Calculated properties

According to DFT (PBEsol), tetragonal Sr$_2$CaSbCl$_3$ (P4/mmm, #123) has a harmonic mean of the directional hole effective masses of 0.317 mₑ, an arithmetic mean of the Voigt and Reuss shear moduli of 19.82 GPa, a Hill-averaged Young's modulus of 49.15 GPa, a stiffness matrix element C11 of 71.97 GPa, a stiffness matrix element C12 of 7.54 GPa and a stiffness matrix element C13 of 8.98 GPa.
According to DFT (PBEsol), rhombohedral La$_2$InFeO$_6$ (R$\bar{3}$, #148) (remark: not the ground state; doubtful) has a harmonic mean of the directional hole effective masses of 1.049 mₑ.
According to rMGGAC, tetragonal BeCdGe$_2$As$_4$ (I$\bar{4}$, #82) has a harmonic mean of the directional hole effective masses of 0.217 mₑ.
According to r2SCAN meta-GGA, triclinic Au$_2$HgCl$_3$I (P1, #1) has a harmonic mean of the directional hole effective masses of 2.290 mₑ.
According to BLYP, cubic calcium scandate (Fd$\bar{3}$m, #227) has a harmonic mean of the directional hole effective masses of 1.633 mₑ.
At the HLE16 level, rhombohedral YInSe$_3$ (R3m, #160) shows a harmonic mean of the directional hole effective masses of 0.737 mₑ.
At the DFT (PBEsol) level, tetragonal Al$_2$NP (P$\bar{4}$m2, #115) shows a harmonic mean of the directional hole effective masses of 0.477 mₑ, an arithmetic mean of the Voigt and Reuss shear moduli of 62.25 GPa, a Hill-averaged Young's modulus of 160.6 GPa, a stiffness matrix element C11 of 232.7 GPa and a stiffness matrix element C12 of 75.53 GPa.
According to r2SCAN meta-GGA, rhombohedral InAl$_4$P$_4$Sb (R3m, #160) has a harmonic mean of the directional hole effective masses of 0.293 mₑ.